Simulation summary

r2SCAN predicts that orthorhombic PuCoC$_{2}$ (space group #38) has a mean Bader basin volume (Pu) of 18.0 Å³, a mean Bader basin volume (Co) of 11.5 Å³ and a mean Bader basin volume (C) of 9.8 Å³.
r2SCAN gives Ir-193 Moessbauer spectrometry of trigonal CaPtIrO$_{6}$ (space group #163) an isomer shift against Ir metal (Ir) of 0.63 mm/s.
r2SCAN gives monoclinic CdSnGeO$_{5}$ (space group #15) an energy of formation of -1.73 eV per atom.
r2SCAN predicts that Sn-119 Moessbauer spectrometry of cubic Nb$_{6}$IrSn (space group #200) has an isomer shift against CaSnO3 or SnO2 (Sn) of 1.44 mm/s and a quadrupole splitting (Sn) of 0.00 mm/s.
r2SCAN predicts that trigonal KTaTeO$_{6}$ (space group #163) has a mean Bader charge (K) of 0.90 e, a mean Bader charge (Ta) of 3.01 e, a mean Bader charge (Te) of 3.43 e and a mean Bader charge (O) of -1.22 e.
r2SCAN+U predicts that monoclinic NaCuCoO$_{4}$ (space group #10) has a plasma frequency of 1.81 eV, a rms Fermi velocity of 1.80 ×10⁵ m/s, a resistivity times mean free path of 28.2 ×10⁻¹⁶ Ω m², a lowest plasma frequency of 0.50 eV, a highest plasma frequency of 2.43 eV and a resistivity times mean free path along best axis of 15.9 ×10⁻¹⁶ Ω m².
r2SCAN+rVV10 gives monoclinic Rb$_{2}$CeU$_{2}$S$_{6}$ (space group #12) a net moment of 0.55 μB per atom.
r2SCAN+rVV10 gives C26H22Ag2F14O4S2 (space group P-1) a nearest neighbours (H–C) of 1.08 Å, a nearest neighbours (C–O) of 1.24 Å, a nearest neighbours (C–F) of 1.33 Å, a nearest neighbours (C–C) of 1.39 Å, a nearest neighbours (C–S) of 1.78 Å and a nearest neighbours (Ag–O) of 2.27 Å.
r2SCAN gives α-Ti (space group #194) a reflectance (450 nm) of 58 %, a reflectance (550 nm) of 60 %, a reflectance (633 nm) of 65 % and a reflectance (650 nm) of 64 %.
r2SCAN+U shifted to the HSE06 gap predicts that monoclinic Rb$_{4}$Fe$_{2}$O$_{5}$ (space group #15) has a refractive index at 589 nm (at 36° from a) of 1.72, a refractive index at 589 nm (along b) of 1.83 and a refractive index at 589 nm (at 50° from c) of 1.86.
HSE06 predicts that CuInAl4S8 (space group R3m) has a theoretical band gap of 2.02 eV.
r2SCAN gives orthorhombic HfNbMo (space group #38) a theoretical band gap of 0.00 eV.
r2SCAN+rVV10 gives orthorhombic LaScSe$_{3}$ (space group #62) a bulk modulus of 71 GPa.
GW (G0W0@r2SCAN) predicts that TeS (space group P1) has a theoretical band gap of 1.50 eV.
r2SCAN+U predicts that triclinic SrCeEuNbO$_{6}$ (space group #2) has a mean Bader basin volume (Sr) of 16.6 Å³, a mean Bader basin volume (Ce) of 17.4 Å³, a mean Bader basin volume (Eu) of 17.9 Å³, a mean Bader basin volume (Nb) of 9.1 Å³ and a mean Bader basin volume (O) of 14.4 Å³.
r2SCAN+rVV10 gives MnAs4S7 (space group C2/m) a gap slope with pressure of -52.4 meV/GPa, a theoretical gap slope with log volume of 1.57 eV, a theoretical least direct gap slope with log volume of 1.48 eV, a log moment slope with log volume of 0.06 and a hydrostatic bulk modulus of 30.0 GPa.